Simulation summary

With DFT-HSE06, we obtain for a slab model of the (110) surface of Au2 Ni1 Zn1 (ca. 8 Å thick, outermost gold exchanged for palladium) a work function of 4.66 eV.